Calculated properties

DFT-PBEsol predicts that MoNb(010) (No. 65) (t_film = 18.2 Å) has a density of states within about 0.2 eV of the Fermi level of 0.750 states/eV per atom.
DFT-PBEsol predicts that a film with its surfaces parallel to the (11-20) planes of Sn5Ba (around 8 angstroms thick, outermost tin swapped out for gold) (remark: doubtful) has a density of states within about 0.2 eV of the Fermi level of 0.418 states/eV per atom.
DFT-PBEsol gives Ni2CoSi6(100) (No. 71) (t_film = 5.7 Å) (remark: doubtful) a density of states within about 0.2 eV of the Fermi level of 0.506 states/eV per atom.
DFT-PBE gives PtReS2Te2(110) (No. 44) (t_film = 10.2 Å) a density of states within about 0.2 eV of the Fermi level of 0.368 states/eV per atom.
DFT-PBEsol predicts that a film with its surfaces parallel to the (10-10) planes of AgScGe (thickness t ≈ 8 Å (ordered-cell indices)) has a density of states within about 0.2 eV of the Fermi level of 0.532 states/eV per atom.
DFT-PBE predicts that bcc Mo(111) (t_film = 4.6 Å) (remark: doubtful) has a density of states within about 0.2 eV of the Fermi level of 0.703 states/eV per atom.
DFT-PBEsol gives Al4CuRh(100) (No. 97) (t_film = 8.9 Å) (remark: doubtful) a density of states within about 0.2 eV of the Fermi level of 0.396 states/eV per atom.
DFT-PBE gives CdNiO2 (P3m1) a density of states within about 0.2 eV of the Fermi level of 0.529 states/eV per atom, a mean Fermi velocity of 1.839 10⁵ m/s, a spin polarisation near the Fermi level of -85.47 % and a largest spin moment on one atom of 1.553 μB.
DFT (r2SCAN) predicts that the (0001) surface of LiZn3 (P63/mmc) (4.3 Å film) has a density of states within about 0.2 eV of the Fermi level of 0.363 states/eV per atom.
DFT-PBE gives the (110) surface of HfCoSi (F-43m) (8.2 Å film) a density of states within about 0.2 eV of the Fermi level of 0.767 states/eV per atom and a largest spin moment on one atom of 0.001 μB.
PW91 gives NbTi2Zr2N5(100) (No. 12) (t_film = 18.2 Å) a density of states within about 0.2 eV of the Fermi level of 0.411 states/eV per atom.
WC gives MoTi(010) (No. 65) (t_film = 11.5 Å) a density of states within about 0.2 eV of the Fermi level of 1.109 states/eV per atom.
DFT-PBEsol predicts that a two-dimensional (2D) nanosheet of Nb2NiS5 (No. 63) (layer count 1) (remark: doubtful) has a density of states within about 0.2 eV of the Fermi level of 0.210 states/eV per atom.
DFT-PBEsol gives MoVC (No. 119) a density of states within about 0.2 eV of the Fermi level of 0.701 states/eV per atom, a shear modulus (Hill average) of 132.3 GPa, a Young's modulus (Hill average) of 333.3 GPa, an elastic constant C11 of 579.5 GPa, an elastic constant C12 of 115.9 GPa and an elastic constant C13 of 135.7 GPa.
DFT (LDA) gives a film with its surfaces parallel to the (001) planes of TiC (approximately 9 Å thick) a density of states within about 0.2 eV of the Fermi level of 0.175 states/eV per atom.
DFT (LDA) gives L10 NiCo(110) (No. 123) (t_film = 3.4 Å) a density of states within about 0.2 eV of the Fermi level of 1.504 states/eV per atom, a spin polarisation near the Fermi level of -70.30 % and a largest spin moment on one atom of 1.749 μB.